Computed values

monoclinic ordered ReS1.5Se0.5 in Cm by DFT-LDA -> density of states within about 0.2 eV of the Fermi energy 0.261 states/eV per atom